Calculated properties

1. MgSi (space group Cmcm, no. 63): r²SCAN electron occupation of the 3p subshell per silicon atom 3.6, occupied Si 3p band centre relative to EF -3.75 eV
2. Ag2SbTe2 (space group P-1, no. 2): r2SCAN+rVV10 electron occupation of the 4d subshell per silver atom 9.9, occupied Ag 4d band centre relative to EF -4.61 eV, electron occupation of the 5s subshell per antimony atom 1.8, occupied Sb 5s band centre relative to EF -9.28 eV, electron occupation of the 5p subshell per antimony atom 3.0, occupied Sb 5p band centre relative to EF -3.41 eV